Crystal & Symmetry & System & Functional & Remark & Result \\
\hline
Ba2MgCu2 & R-3m, #166 & - & r2SCAN+rVV10 & - & modulus of the magnesium nuclear quadrupole coupling e²Qq/h 13.3 MHz; highest nuclear quadrupole resonance frequency of magnesium 3.98 MHz; V_zz at the Cu nucleus 6.15 ×10²¹ V/m²; modulus of the copper nuclear quadrupole coupling e²Qq/h 32.7 MHz; highest nuclear quadrupole resonance frequency of copper 16.4 MHz \\
YbMnIrGe2 & I-4m2, #119 & - & DFT-r2SCAN & - & modulus of the iridium nuclear quadrupole coupling e²Qq/h 85.4 MHz; highest nuclear quadrupole resonance frequency of iridium 42.7 MHz \\
SrZr4(AsO4)6 & R-3, #148 & positive charge carriers (holes) & HSE06 + SOC & The holes are so heavy that they may hop rather than move in bands, which the calculation assumes & largest ratio of power factor to scattering time at 300 K 2.8 ×10¹⁰ W/(m K² s); largest ratio of power factor to scattering time at 600 K 2.8 ×10¹⁰ W/(m K² s); largest ratio of power factor to scattering time at 900 K 3.3 ×10¹⁰ W/(m K² s) \\
Y2PtGe2 & P4/mbm, #127 & - & DFT-r2SCAN & - & V_zz at the Pt nucleus -15.2 ×10²¹ V/m²; Pt quadrupolar asymmetry parameter η_Q 0.00 \\
Ta3Sb(PO4)6 & R3, #146 & at T = 300 K & DFT-r2SCAN & - & lattice thermal conductivity κ_L 1.0 W/(m K); isotopically pure κ_ph 1.0 W/(m K); lattice thermal conductivity κ_L for 100 nm grains 0.94 W/(m K); thermal diffusivity of the lattice 0.55 mm²/s; heat-capacity-weighted relative anharmonic linewidth (% of phonon frequency) 3.5 \\
Ac2AgIrO8 & P-1, #2 & recoil-free γ-ray resonance absorption by iridium-193 & DFT-r2SCAN & - & electric quadrupole splitting at the iridium nucleus 2.63 mm/s; V_zz at the Ir nucleus 16.1 ×10²¹ V/m²; Ir quadrupolar asymmetry parameter η_Q 0.59 \\
scheelite LuNbO4 & - & Nb-on-Lu antisite defect & r2SCAN with HSE06 band edges & further charges may be stable & (+1/0) thermodynamic transition level below the conduction band edge 1.16 eV \\
Rb2CoAuO4 & Amm2, #38 & - & r2SCAN+U & - & V_zz at the Au nucleus -21.1 ×10²¹ V/m²; Au quadrupolar asymmetry parameter η_Q 0.84 \\
TiNb2Ir & P42/mmc, #131 & - & DFT-r2SCAN & - & V_zz at the Ir nucleus -6.68 ×10²¹ V/m²; Ir quadrupolar asymmetry parameter η_Q 0.39; modulus of the iridium nuclear quadrupole coupling e²Qq/h 132 MHz; highest nuclear quadrupole resonance frequency of iridium 67.5 MHz \\
orthorhombic GeS(100) with a tetragonal NbAs(001) overlayer & - & - & r2SCAN+rVV10 & this method failed a lab check: work of separation & separation work 0.75 J/m^2 \\
two-layer pseudowollastonite (CaSiO3) & C2/c & interstitial Ca, in the growth that favours it most & r2SCAN with HSE06 band edges & - & formation energy for E_F in the middle of the band gap 0.48 eV \\
AuIn & Cmcm & - & DFT-r2SCAN & - & V_zz at the Au nucleus 14.8 ×10²¹ V/m²; Au quadrupolar asymmetry parameter η_Q 0.06; modulus of the gold nuclear quadrupole coupling e²Qq/h 195 MHz; highest nuclear quadrupole resonance frequency of gold 97.6 MHz \\
CrNi6Zn & P4/mmm, #123 & - & r2SCAN + SOC & - & orbital moment per Cr atom (M ∥ c) 0.006 μB; chromium orbital moment m_orb for S ∥ a 0.002 μB \\
Sr3InGa & Cmcm & - & DFT-r2SCAN & - & modulus of the gallium nuclear quadrupole coupling e²Qq/h 7.44 MHz; highest nuclear quadrupole resonance frequency of gallium 3.72 MHz \\
KHgZnF6 & P-31c, #163 & - & DFT-r2SCAN & - & V_zz at the Hg nucleus 9.36 ×10²¹ V/m²; Hg quadrupolar asymmetry parameter η_Q 0.00 \\
uvarovite garnet Ca3Cr2Si3O12 & - & at T = 300 K & r2SCAN+U & - & phonon frequency below which 50% of the heat is carried 71 cm^-1; phonon frequency below which 90% of the heat is carried 206 cm^-1 \\
Mn4AuSiC2 & P-6m2, #187 & recoil-free γ-ray resonance absorption by gold-197 & DFT-r2SCAN & - & electric quadrupole splitting at the gold nucleus -1.37 mm/s; V_zz at the Au nucleus -12.9 ×10²¹ V/m²; Au quadrupolar asymmetry parameter η_Q 0.00 \\
Ba2CeNpO6 & Fm-3m, #225 & - & DFT-r2SCAN & - & average volume per atom 17.5 Å³ per atom \\
Ta2V3Co & R-3m, #166 & - & DFT-r2SCAN & - & spin-wave stiffness 491 meV Å²; exchange stiffness constant 3.5 pJ/m \\
Y2Au2Al & P4/mbm, #127 & recoil-free γ-ray resonance absorption by gold-197 & DFT-r2SCAN & - & electric quadrupole splitting at the gold nucleus 2.06 mm/s; V_zz at the Au nucleus 19.4 ×10²¹ V/m²; Au quadrupolar asymmetry parameter η_Q 0.09 \\
Cs2CaZn3F12 & R-3m & - & DFT-HSE06 & - & computed band gap E_g 0.14 eV \\
DyNbO4 & I41/a & W on Nb's site & DFT-HSE06 & 4f levels left out & (0/-1) thermodynamic transition level above the valence band edge 4.77 eV; (0/-1) thermodynamic transition level below the conduction band edge 0.69 eV \\
MgMo2O5 & Cmcm & - & DFT-r2SCAN & - & Curie-Weiss temperature θ_CW -6.0 K; energy span of the magnon dispersion 142 meV; slowest spin-wave velocity v_sw 2.7 km s⁻¹ \\
Ca5Ge2Sb2 & Cmce, #64 & - & r2SCAN+rVV10 & - & net magnetic moment μ 0.00 μB/atom \\